the reaction CoCp2* → Co(Cp)* + (Cp)* on Co/Si-terminated CoSi(100) precovered with 6.4 Cl per nm², 1.56 nm² cell / rev-vdW-DF2 (remark: DFT didn't follow the whole path) / breaking Co-C bond distance at the TS 2.05 Å / imaginary frequency of the transition state (magnitude, rigid slab) 229 1/cm / net Bader charge of the adsorbate at the transition state 0.58 e / ZPE correction to Ea,fwd -0.13 eV